Within r2SCAN+rVV10, a R-3c AlF3(01-12)/Pnma NiSi(001) stack (remark: this method missed its lab check) is found to have a static dielectric constant ε_⊥ of the film perpendicular to its plane of 4.86. a F-43m BN(110)/Fm-3m TiN(100) stack was studied in r2SCAN+rVV10 (remark: carriers leaked into the film; this method missed its lab check), where its static dielectric constant ε_⊥ of the film perpendicular to its plane equals 7.14. a P-3m1 Ca(OH)2(0001)/Fm-3m Al(111) stack was studied in r2SCAN+rVV10 (remark: this method missed its lab check), where its static dielectric constant ε_⊥ of the film perpendicular to its plane equals 4.30. Within r2SCAN+rVV10, an I-42d SiO2(001)/Im-3m Nb(100) stack (remark: this method missed its lab check) is found to have a static dielectric constant ε_⊥ of the film perpendicular to its plane of 3.92. a Pnma YF3(111)/Im-3m Ta(110) stack was studied in r2SCAN+rVV10 (remark: this method missed its lab check), where its static dielectric constant ε_⊥ of the film perpendicular to its plane equals 11.4. Within r2SCAN+rVV10, a Pnma LaScO3(001)/Fm-3m Ni(110) stack (remark: this method missed its lab check) is found to have a static dielectric constant ε_⊥ of the film perpendicular to its plane of 29.6. an I-42d SiO2(110)/P6_3/mmc Ru(10-11) stack was studied in r2SCAN+rVV10 (remark: this method missed its lab check), where its static dielectric constant ε_⊥ of the film perpendicular to its plane equals 3.78. an I-42d SiO2(100)/P-6m2 WC(11-20) stack was studied in r2SCAN+rVV10 (remark: this method missed its lab check), where its static dielectric constant ε_⊥ of the film perpendicular to its plane equals 3.79. Within r2SCAN+rVV10, a Pnma CaZrO3(100)/Fm-3m Rh(100) stack (remark: this method missed its lab check) is found to have a static dielectric constant ε_⊥ of the film perpendicular to its plane of 27.9. a P4/nmm LaOF(001)/Fm-3m TaC(100) stack was studied in r2SCAN+rVV10 (remark: this method missed its lab check), where its static dielectric constant ε_⊥ of the film perpendicular to its plane equals 10.7. Within r2SCAN+rVV10, a P31c Si3N4(10-10)/Fm-3m Pd(110) stack (remark: this method missed its lab check) is found to have a static dielectric constant ε_⊥ of the film perpendicular to its plane of 7.84. Within r2SCAN+rVV10, a P2_1/c La2Si2O7(001)/P4/mmm TiAl(001) stack (remark: this method missed its lab check) is found to have a static dielectric constant ε_⊥ of the film perpendicular to its plane of 10.7. Within r2SCAN+rVV10, Pbca HfO2(010) on Fm-3m Cu(100) (remark: this method missed its lab check) is found to have a static dielectric constant ε_⊥ of the film perpendicular to its plane of 22.6. Within r2SCAN+rVV10, P31c Si3N4(10-10) on Pm-3m FeCo(110) (remark: this method missed its lab check) is found to have a static dielectric constant ε_⊥ of the film perpendicular to its plane of 7.84. a P2_1/c ZrO2(110)/graphene stack was studied in r2SCAN+rVV10 (remark: this method missed its lab check), where its static dielectric constant ε_⊥ of the film perpendicular to its plane equals 20.8. a Fm-3m BaF2(111)/Fm-3m ZrN(100) stack was studied in r2SCAN+rVV10 (remark: this method missed its lab check), where its static dielectric constant ε_⊥ of the film perpendicular to its plane equals 7.49. a P3_221 SiO2(10-10)/P4_2/mnm MoO2(100) stack was studied in r2SCAN+rVV10 (remark: this method missed its lab check), where its static dielectric constant ε_⊥ of the film perpendicular to its plane equals 4.60. Within r2SCAN+rVV10, an I4_1/amd HfSiO4(110)/P4_2/mnm RuO2(100) stack (remark: this method missed its lab check) is found to have a static dielectric constant ε_⊥ of the film perpendicular to its plane of 11.4. a F-43m BN(110)/Fm-3m CoSi2(110) stack was studied in r2SCAN+rVV10 (remark: this method missed its lab check), where its static dielectric constant ε_⊥ of the film perpendicular to its plane equals 7.13. a Fd-3m C(111)/Im-3m Mo(111) stack was studied in r2SCAN+rVV10 (remark: this method missed its lab check), where its static dielectric constant ε_⊥ of the film perpendicular to its plane equals 5.91. Within r2SCAN+rVV10, a Fm-3m BaF2(111)/Fm-3m Ir(110) stack (remark: this method missed its lab check) is found to have a static dielectric constant ε_⊥ of the film perpendicular to its plane of 7.40. Within r2SCAN+rVV10, a P-3m1 La2O3(0001)/Im-3m Mo(111) stack (remark: this method missed its lab check) is found to have a static dielectric constant ε_⊥ of the film perpendicular to its plane of 25.1. Within r2SCAN+rVV10, a Fm-3m MgO(100)/Im-3m Ta(100) stack (remark: this method missed its lab check) is found to have a static dielectric constant ε_⊥ of the film perpendicular to its plane of 9.81. an Ia-3 Lu2O3(110)/Pm-3m NiAl(110) stack was studied in r2SCAN+rVV10 (remark: this method missed its lab check), where its static dielectric constant ε_⊥ of the film perpendicular to its plane equals 12.4. a Fm-3m BaF2(111)/Im-3m Ta(110) stack was studied in r2SCAN+rVV10 (remark: this method missed its lab check), where its static dielectric constant ε_⊥ of the film perpendicular to its plane equals 7.41. Within r2SCAN+rVV10, a P4/nmm LaOBr(001)/Pm-3m NiAl(110) stack (remark: this method missed its lab check) is found to have a static dielectric constant ε_⊥ of the film perpendicular to its plane of 11.1. Within r2SCAN+rVV10, a Cmc2_1 Si2N2O(010)/phosphorene stack, which rearranged (remark: this method missed its lab check) is found to have a static dielectric constant ε_⊥ of the film perpendicular to its plane of 6.14. Within r2SCAN+rVV10, a P2_1 HfZrO4(001)/Fm-3m NbN(100) stack (remark: this method missed its lab check) is found to have a static dielectric constant ε_⊥ of the film perpendicular to its plane of 19.9. Within r2SCAN+rVV10, a P4/nmm LaOBr(001)/Fm-3m CoSi2(110) stack (remark: this method missed its lab check) is found to have a static dielectric constant ε_⊥ of the film perpendicular to its plane of 11.1. Within r2SCAN+rVV10, a P3_121 GeO2(10-10)/1L-WSe2 stack (remark: this method missed its lab check) is found to have a static dielectric constant ε_⊥ of the film perpendicular to its plane of 6.47. Cm ScAl3N4(010) on P42/mnm MoO2(101) was studied in r2SCAN+rVV10 (remark: this method missed its lab check), where its static dielectric constant ε_⊥ of the film perpendicular to its plane equals 9.16. Within r2SCAN+rVV10, a P2_1 HfZrO4(001)/I4/mmm WSi2(001) stack (remark: this method missed its lab check) is found to have a static dielectric constant ε_⊥ of the film perpendicular to its plane of 19.9.